First-principles data

[r²SCAN-D4//ωB97X-D3(BJ)] reaction MnBr(CO)(g) + e⁻ → MnBr⁺(g) + CO(g) + 2e⁻ (remark: not checked against measurements): 0 K thermochemical threshold energy = 8.77 eV
[r²SCAN+rVV10] tetragonal (P42/nmc) Hf0.5Zr0.5O2 with N on 1.56% of the anion sites and F on 1.56% of the anion sites, cell and ions relaxed to zero stress, single Hf₁₆Zr₁₆O₆₂NF SQS cell: mean Bader charge on Hf atoms = 2.73 e, mean Bader charge on Zr atoms = 2.69 e, mean Bader charge on O atoms = -1.36 e, mean Bader charge on F atoms = -0.82 e, mean Bader charge on N atoms = -1.74 e
[HSE06 on r²SCAN geometries] AlN in #186, Te_N at the (11-20) prismatic stacking fault, displacement vector 1/2[1-101], charge state +1 (remark: not checked against measurements): E_seg at the site nearest the fault plane, negative for binding = -1.126 eV
[B2GP-PLYP-D3(BJ)//ωB97X-D3(BJ)] the gas-phase dissociation CH2CN → CN + CH2, parent molecule: cyanomethyl radical (remark: not checked against measurements): bond dissociation energy at 0 K = 6.01 eV
[rev-vdW-DF2] single Ge_Si defect 3.1 Å beneath the Si-terminated PtSi(011) surface, shortest axis b, longest axis c: perpendicular height of germanium measured from the outermost atoms of the clean surface = -3.03 Å, off-centre displacement of the germanium atom = 0.04 Å, Ge–Pt NN distance = 2.45 Å, Ge–Si NN distance = 2.93 Å, Ge Bader charge = 0.66 e, maximum atomic displacement d_max in the host = 0.12 Å
[rev-vdW-DF2//r²SCAN+rVV10] amorphous Ta2O5 with 4.7 OH per nm², reaction [C2H3O2]H* + Ru(EtCp)2 → [C2H3O2]Ru(EtCp)* + EtCpH (Ru(EtCp)2 = bis(ethylcyclopentadienyl)ruthenium) at a full inhibitor layer of acetic acid (bound by AcOH + OH* → C2H3O2* + H2O; 3.9 per nm²), 1.27 nm² cell (remark: not checked against measurements; one patch of a glass that a learned potential made; the reference layer relaxed to a lower form; the slab has a lower form): ETS relative to the separated reactants = 0.81 eV, activation barrier relative to the adsorbed state = 1.52 eV, energy change of reaction from isolated reactants to adsorbed products = 0.26 eV, reaction energy from the separated reactants to the separated products = 1.08 eV
[rev-vdW-DF2] hexafluorobutadiene adsorbed on Ru(0001), with a full layer of H in fcc hollows, coverage 0.99 per nm², intact (remark: not checked against measurements; at best metastable, as a reacted form is lower in r2SCAN+rVV10): E_slab+ads − E_slab − E_ads,free = -0.43 eV
[r²SCAN-D4//ωB97X-D3(BJ)] the gas-phase dissociative electron attachment e⁻ + ZrO → Zr + O⁻ (remark: not checked against measurements; a ground state's spin is unsure; an atom's spin-orbit lowering may be too small): 0 K thermochemical threshold energy = 6.46 eV
[r²SCAN+rVV10 on rescaled rev-vdW-DF2 geometries] nitrogen replacing one titanium atom 1.3 Å below the silicon-terminated (021) face of C49-TiSi₂, axes a < c < b, N relaxes off the site (remark: the same calculation in rev-vdW-DF2 missed its lab check on pure metals; the real surface would probably be partly covered by its own adatoms; a host atom moved far off its site): substitution energy E_sub with NH₃ gas minus 3/2 H₂ as the N reservoir and solid Ti as the Ti reservoir = 2.72 eV, impurity segregation energy, E(this site) − E(same site type 4.5 Å deep) = -1.29 eV
[transition-state theory on r²SCAN+rVV10] Cu₂O(100) with 5.6 bridging OH per 100 Å² (model for the native oxide on copper), (2,4-dimethylpentadienyl)(ethylcyclopentadienyl)ruthenium adsorbed, 1.43 nm² supercell, gas pressure 10 Pa (remark: not checked against measurements; crowded by its periodic images): log10 of the equilibrium fractional coverage by the intact molecule at 250 °C, ignoring reactions = -3.3
[transition-state theory on HSE06-D3(BJ)//r²SCAN+rVV10] GaN (10-10) (clean surface, in-plane strain +3.0%), reaction NH3(g) → NH2* + H* (dissociative adsorption; NH2 goes to the Ga atom and H to the N atom) at two bonded surface atoms (bare Ga and bare N), surface cell area 1.40 nm² (remark: r2SCAN+rVV10 missed its lab check on barriers): lg(k/s⁻¹), adsorbed state → TS, at 700 °C = 9.8, lg(k/s⁻¹), adsorbed state → TS, at 900 °C = 10.4, lg(k/s⁻¹), adsorbed state → TS, at 1100 °C = 10.8
[GGA-PBEsol] α-MoSi₂ in #139: length of lattice vector a = 3.1904 Å, c lattice constant = 7.8209 Å [experimental value: a = 3.19, c = 7.83 Å (C11b)]
[PBEsol + Boltzmann transport with a constant relaxation time] Ge₃NiY in #65, crystal structure from r2SCAN, cell edges a, c, b in order of increasing length (remark: the same calculation in r2SCAN missed its lab check on Hall coefficients for a constant mean free path; a component's sign depends on the scattering that is assumed; so anisotropic that a polycrystal's value can lie far from the mean): ordinary Hall coefficient R0 at 295 K in a weak field parallel to a (negative for electron-like carriers) = 1.60 ×10⁻¹⁰ m³/C, ordinary Hall effect (OHE) coefficient in a weak b-axis magnetic field at 295 K (negative for electrons) = 2.52 ×10⁻¹⁰ m³/C, normal Hall coefficient at 295 K in a weak magnetic field parallel to c (negative for n-type conduction) = 0.298 ×10⁻¹⁰ m³/C, low-field ordinary Hall constant at 295 K, averaged over field directions (positive if hole-like) = 1.47 ×10⁻¹⁰ m³/C
[r²SCAN with semicore states] non-crystalline In-Zn oxide of metal composition In:Zn = 1:5, O atom (bonded to 2 In and 2 Zn at 1.98 to 2.24 Å), pristine structure from quench run 1 (remark: such values missed their lab check; a learned potential made the glass): electric quadrupole coupling constant C_Q of the O-17 nucleus = -3.31 MHz
[B2GP-PLYP-D3(BJ)//ωB97X-D3(BJ)] gas-phase dissociative electron attachment e⁻ + Si(O)HMe → Si(O)H⁻ + CH3 (remark: not checked against measurements): 0 K thermochemical threshold energy = 1.63 eV
[r²SCAN (VASP)] AsIn in #216, sodium interstitial at an intrinsic-type stacking fault with (111) fault plane, charge state +1 (remark: not checked against measurements; uncertain by about 0.005 eV from the potential step across the fault): minimum segregation energy over sites in the planar fault, for the side of the polar fault on which the defect has the lower energy, negative if bound to the fault = -0.254 eV
[GGA-PBEsol] otherwise hydrogen-terminated Si(110) surface, band of the Ge-Si stretch of SiH3 bonded to Ge (mixed with the motion of the slab's own bonds; one mode per cell) at the reacting site after the step SiH4(g) → SiH3* + H* (at two bonded surface atoms (bare Ge and bare Ge)), 1.3 nm² supercell (remark: the product may have lower forms): harmonic frequency = 333 cm-1
[LDA] w-AlN:Er with Er at 33.3% of cation sites, zero external stress, single Al₃₂Er₁₆N₄₈ SQS cell, concerted ferroelectric switching via layered hexagonal geometry (remark: the same calculation in r2SCAN+rVV10 missed its lab check; real films switch at far lower fields): forward-switching intrinsic Ec, from the steepest gradient of the energy–polarization path = 19.2 MV/cm, backward intrinsic coercive field (maximum-slope estimate from the switching path) = 19.3 MV/cm
[HSE06 on r²SCAN geometries] a-InGaZnO₄ model prepared by cooling at 270 K/ps, O atom (bonded to 2 In and 2 Zn; 3.53 Å from the defect) at interstitial H (charge +1; as a hydroxyl; nearest metals Zn at 2.5 Å, In at 2.8 Å, In at 2.8 Å, Ga at 3.0 Å and In at 3.1 Å) (remark: such values missed their lab check; a learned potential made the glass): electric quadrupole coupling constant C_Q of the O-17 nucleus = 3.23 MHz
[rev-vdW-DF2] BF(ads) → B(ads) + F(ads) on Mo(110) with 23.2 B atoms per nm² preadsorbed, 1.12 nm² surface supercell (remark: not checked against measurements): ΔE of reaction with adsorbates at infinite separation = -0.07 eV
[LDA on r²SCAN+rVV10 geometries] free-standing α-Ga₂O₃ in the corundum structure (R-3c, (0001) slab, thickness = 8 cation layers), Miller indices referred to a 5.0 × 5.0 × 13.4 Å cell, clean surface (remark: not checked against measurements): E_surf (mean of both faces) = 1.29 J/m2, energy relative to the bulk β (C2/m) phase = 211.1 meV per cation, energy of the crystal that it was cut from relative to the bulk β (C2/m) phase = -6.1 meV per cation, absolute difference in E_vac between the top and bottom surfaces = 0.00 eV
[rev-vdW-DF2 on r²SCAN+rVV10 geometries] free-standing graphene sheet with one Kr atom on it and a V6 pore (one missing hexagon) whose 6 edge atoms are replaced by O (remark: r2SCAN+rVV10 missed its lab check on the few such cases measured): adsorption energy at the physisorption minimum (negative for binding) = -0.140 eV
[r²SCAN ΔSCF on r²SCAN+rVV10 geometries] bare m-HfO₂(-111) surface, C atom (bonded to 3 H and Si; one of 3 alike) of intact adsorbed SiMe3(NMe2), coverage 0.76 × 10¹⁴ cm⁻² (remark: not checked against measurements): EB(C 1s) − EB(C 1s of C bonded to 3 H and one Si in SiMe3(NMe2) gas) = 0.30 eV, initial-state contribution to the C 1s core-level shift relative to C bonded to 3 H and Si in gas-phase SiMe3(NMe2) = 1.16 eV, final-state contribution to the C 1s core-level shift relative to C bonded to 3 H and Si in gas-phase SiMe3(NMe2) = -0.86 eV
[optB86b-vdW on r²SCAN geometries] RuAl in Pm-3m, W on Ru's site, rich limits set by the pure elements or spontaneous vacancies, ignoring other compounds (remark: not checked against measurements): solution energy of W under Ru-rich conditions, relative to bulk W = 1.40 eV, solution energy of W under Al-rich conditions, relative to bulk W = 0.14 eV
[transition-state theory on ωB97M-V//r²SCAN+rVV10] amorphous SiO₂ with 4.1 OH per 100 Å² of surface, (cyclopentadienyl)indium adsorbed on a full inhibitor layer of (dimethylamino)trimethylsilane (bound by SiMe3(NMe2) + H* → SiC3H9* + C2H7N; 2.8 per nm²), 1.45 nm² supercell, gas pressure 10 Pa (remark: not checked against measurements; one patch of a glass that a learned potential made; the slab has a lower form; with estimated vibrations): log10 of the equilibrium fractional coverage by the intact molecule at 250 °C, ignoring reactions = -8.0
[RPBE + dilute-defect thermodynamics with r²SCAN vibrations] Zr3Al in Pm-3m, Al on Zr's site (remark: not checked against measurements): lg cd at thermal equilibrium, 400 °C, stoichiometric material, cd per lattice site = -5.2, log₁₀ of the thermal-equilibrium defect concentration per lattice site at 400 °C for an 0.2 at.% Al excess = -2.7, log₁₀ of the thermal-equilibrium defect concentration per lattice site at 400 °C for an 0.2 at.% Zr excess = -7.6
[HSE06 ΔSCF on r²SCAN+rVV10 geometries] bare (0001)-oriented β-Si₃N₄ surface, Al atom (bonded to 3 N of the surface) of reacted AlCl3 (split into Al (on N) and 3 × Cl (on Si)), coverage 0.67 × 10¹⁴ cm⁻² (remark: not checked against measurements; the surface is metastable, as it has a lower form; other products may be lower): ΔBE(Al 2p3/2) vs. gas-phase AlCl₃ (reference Al bonded to 3 Cl) = -1.95 eV
[r²SCAN-D4//ωB97X-D3(BJ)] gaseous TaCl(OEt), name: chloro(ethoxo)tantalum (remark: a ground state's spin is unsure): Eel(quartet) − Eel(doublet) = -0.06 eV
[r²SCAN+rVV10//rev-vdW-DF2] H₂O adsorbate on the N/Ti-terminated TiN(100) facet (remark: the same calculation in rev-vdW-DF2 missed its lab check on binding energies): harmonic Gibbs free energy of adsorption at 10 Pa and 200 °C = 0.39 eV, harmonic Gibbs free energy of adsorption at 10 Pa and 300 °C = 0.60 eV, harmonic Gibbs free energy of adsorption at 10 Pa and 400 °C = 0.81 eV
[HSE06] 3C-CSi, N in an interstitial position (Nᵢ), 3C polytype, charge 0, spin 1/2, about C2v symmetry, nucleus: C with 1 N at 1.38 Å and 2 Si at 1.79 Å, with the most spin: isotropic HFCC for ¹³C = 68.6 MHz, dipolar part of the ¹³C hyperfine interaction, (A∥ − A_iso)/2 = 66.4 MHz, spin density integrated over the atom's Voronoi cell = 0.677 electrons, s-orbital spin population in the atom's PAW sphere = 0.022 electrons, site-projected net spin of p character (PAW sphere) = 0.361 electrons
[r²SCAN] Fd-3m silicon host with lead impurities at 3.12% occupancy of the Si site (1.5×10²¹ cm⁻³), periodically repeated neutral dopants, lattice constants fixed at the undoped r2SCAN values: average linear lattice strain if the cell were allowed to relax = 0.761 %, linear lattice strain per unit dopant concentration = 4.91 Å^3
[ωB97M-V//ωB97X-D3(BJ)] unimolecular decomposition of InF₂Br(g) to InFBr(g) and F(g) (remark: not checked against measurements): bond dissociation energy at 0 K = 4.42 eV